Computed values

| Compound | Space group | Theory | Result |
|---|---|---|---|
| Al6Ni4BeNaO18 | P21/m, no. 11 | DFT (r2SCAN) | density 4.39 g/cm³; energy above competing phases 72 meV/atom; cohesive energy 5.47 eV/atom |
| HfGa2O3 | P21/c, no. 14 | DFT (r2SCAN) | density 7.25 g/cm³; energy above competing phases 51 meV/atom; cohesive energy 5.87 eV/atom; states at Fermi level 0.05 per eV per atom |
| CrP2N5 | P-1, no. 2 | r2SCAN+rVV10 | density 2.98 g/cm³; energy above competing phases 97 meV/atom; cohesive energy 4.80 eV/atom |
| V3CrB6 | Amm2 | DFT (r2SCAN) | density 5.54 g/cm³; energy above competing phases 2 meV/atom; cohesive energy 6.19 eV/atom; states at Fermi level 0.41 per eV per atom |